- perovskite NdGaO₃(001) with an α-Al(110) overlayer: r2SCAN+rVV10 (remark: this method failed a lab check: work of separation) W_sep 1.87 J m⁻²
- fcc Pt(110)/tetragonal Ag₂BaGeS₄(100): r2SCAN+rVV10 with HSE06 band edges (remark: this method failed a lab check: a barrier's change between two metals on one substrate) Schottky barrier height for electrons 1.27 eV, Schottky barrier height for holes 0.360 eV
- RuAl(110) on rock salt-type NaCl(110): r2SCAN+rVV10 with HSE06 band edges Schottky barrier height for electrons 2.73 eV
- vertical BiOCl/GeSe heterostructure of monolayers: HSE06 with r2SCAN's spin-orbit shift calculated E_g(GeSe) 1.82 eV, calculated E_g(BiOCl) 3.51 eV
- orthorhombic Bi₂TeO₆(010) with a cubic MgAg(100) overlayer: r2SCAN+rVV10 shortest interatomic distance across the interface 1.95 angstrom, interface dipole Δ -2.00 eV
- tetragonal SnO₂(100) with an orthorhombic HfGeTe₄(010) overlayer: r2SCAN+rVV10 W_sep 0.231 J m⁻², shortest interatomic distance across the interface 2.92 angstrom, interface dipole Δ -1.34 eV
- Ti₂CCl₂ contact to single-layer MoTe₂: r2SCAN+rVV10 with HSE06 band edges (remark: this method failed a lab check: a barrier's change between two contacts, against spectra) Schottky barrier height for electrons 0.845 eV, Schottky barrier height for holes 0.531 eV
- fcc Cu(111) with a tetragonal CoSn₂(110) overlayer, coincidence cell 2: r2SCAN+rVV10 W_sep 2.03 J m⁻², shortest interatomic distance across the interface 2.50 angstrom, contact potential difference Φ(CoSn₂) − Φ(Cu) -0.396 eV
- cubic NbRuSb(110) with a tetragonal Ba₂PbO₄(001) overlayer, coincidence cell 2: r2SCAN+rVV10 W_sep 2.23 J m⁻², shortest interatomic distance across the interface 1.79 angstrom, interface dipole Δ -2.00 eV
- orthorhombic AgCu₂PS₄(110) with a cubic Mg₂Ge(111) overlayer: r2SCAN+rVV10 W_sep 0.744 J m⁻², shortest interatomic distance across the interface 2.41 angstrom, interface dipole Δ -0.791 eV
- hexagonal Ti(101̄0) with an orthorhombic Mo₂C(101) overlayer: r2SCAN+rVV10 W_sep 5.63 J m⁻², shortest interatomic distance across the interface 2.04 angstrom, contact potential difference Φ(Mo₂C) − Φ(Ti) 0.467 eV
- face-centered cubic Ag(110) with a monoclinic Pt₃Si(101̄) overlayer: r2SCAN+rVV10 W_sep 2.52 J m⁻², shortest interatomic distance across the interface 2.62 angstrom, contact potential difference Φ(Pt₃Si) − Φ(Ag) 1.12 eV
- hexagonal BN(0001) with a fcc Ni(111) overlayer: r2SCAN+rVV10 shortest interatomic distance across the interface 2.12 angstrom, interface dipole Δ 1.60 eV
- Ta(111) contact to single-layer BiOI: r2SCAN+rVV10 with HSE06 band edges (remark: the sheet didn't stay whole; this method failed a lab check: a barrier's change between two contacts, against spectra) Schottky barrier height for electrons -0.301 eV, Schottky barrier height for holes 2.36 eV
- film of trigonal ZrS₂(0001) on tetragonal SrS₂(100): r2SCAN+rVV10 with HSE06 band edges valence band offset E_v(ZrS₂) − E_v(SrS₂) -1.29 eV, conduction band offset E_c(ZrS₂) − E_c(SrS₂) -2.00 eV
- orthorhombic CaZrO₃(010) with a hexagonal InGaO₃(112̄0) overlayer: r2SCAN+rVV10 W_sep 2.25 J m⁻², shortest interatomic distance across the interface 1.98 angstrom, interface dipole Δ 1.90 eV